Calculated properties

[WO(C$_2$O$_4$)$_3$]2- (solvent: water), pentagonal bipyramidal, singlet, ligand bound by 6 carboxyl O; ligand, in any protonation state: oxalate by B3LYP-D4/C-PCM with 12 explicit outer waters => mean W–O_carboxyl distance 2.079 Å, mean W=O distance 1.700 Å, n$_{HB}$ donated to outer-shell waters 0.00, hydrogen-bond number N$_{HB}$ (donor: outer waters, acceptor: solute) 6